Simulation summary

BaSrSb4 (Pm) / r2SCAN+rVV10 / density of states at the Fermi level with spin-orbit coupling 0.07 per eV per atom
Tl2Cr3Se6 (C2/m) / r²SCAN / D(E<sub>F</sub>) 0.28 per eV per atom
Br<sub>3</sub>GaRb (P2<sub>1</sub>/c) / r2SCAN+rVV10 / 4p orbital population per Rb atom (occupied states) 6.0 / normalized first moment of the occupied Rb 4p projected density of states about the VBM -9.77 eV / 4s orbital population per Ga atom (occupied states) 1.1 / normalized first moment of the occupied Ga 4s projected density of states about the VBM -6.13 eV / 4p orbital population per Ga atom (occupied states) 1.7 / 4p orbital population per Br atom (occupied states) 5.4
Au<sub>2</sub>Ga<sub>8</sub>Pd<sub>3</sub> (Cmmm) / r²SCAN / ħω_p 5.62 eV / square root of the mean-square Fermi velocity 8.69 ×10⁵ m/s / interconnect figure of merit ρλ 14.2 ×10⁻¹⁶ Ω m² / min. plasma freq. 5.04 eV / maximum plasma frequency 6.06 eV / resistivity × MFP along the best axis 12.3 ×10⁻¹⁶ Ω m²
Mn2NiRh5B2 (P4/mbm) / r²SCAN / 2p orbital population per B atom (occupied states) 2.4 / occupied B 2p band center relative to the Fermi level -4.82 eV
Cr<sub>2</sub>Rb<sub>2</sub>Se<sub>6</sub>Ti (C2/m) / r2SCAN+rVV10 / m<sub>e</sub>* (DOS) 4.7 mₑ / N<sub>C</sub> (300 K) 2.5e+20 cm⁻³ / energy separation to the next conduction band of the same spin 0.01 eV / exchange splitting between the conduction band minima of the two spin channels 0.04 eV / m<sub>h</sub>* 0.98 mₑ / m*<sub>DOS</sub>,h 1.5 mₑ
AuGeY (P-62m) / r²SCAN / worst-axis resistivity scaling figure of merit ρ<sub>0</sub> × λ 209 ×10⁻¹⁶ Ω m²
MnSc<sub>2</sub>Se<sub>4</sub> (C2/m) / r²SCAN / magnitude of the Sc quadrupole coupling constant 1.47 MHz / maximum scandium nuclear quadrupole resonance (NQR) frequency 0.291 MHz